amorphous phase of InGaZnO4 (270 K/ps quench), O atom (bonded to 2 Ga and 1 Zn; 3.23 Å from the defect) at an O vacancy holding one H (charge +1; as H on metal; the missing O was bonded to 1 In and 3 Zn; nearest metals Zn at 1.9 Å, Zn at 1.9 Å, Zn at 2.3 Å, In at 2.4 Å and Ga at 3.6 Å) by r2SCAN (remark: not checked against measurements; a learned potential made the glass; without the cell's charged background, about 0.2 eV higher per unit of positive charge; with the core hole its sign may differ) → O 1s BE shift (initial state only) vs. mean O BE of the defect-free film 0.36 eV, initial-state ΔBE(O 1s) vs. the same atom without the defect 0.15 eV